compound	case	functional	remark	smallest bond length d(Si–Co) [Å]	length of the longest silicon–cobalt bond [Å]	shortest Si–Si bond length [Å]	d_max(Si–Si) [Å]	r(Si_surf–O_ads) [Å]
clean Si-Co-Si trilayer-terminated CoSi2(111)	surface Si atom (bonded to 3 Co and 2 Si, and to O of the adsorbate; 0.2 Å below the adsorbate-free surface's top heavy atom) beside intact adsorbed CF3COOH, adsorbed at an areal density of 0.91/nm²	r²SCAN+rVV10	at best metastable, as a reacted form is lower	2.30	2.41	2.49	2.51	1.73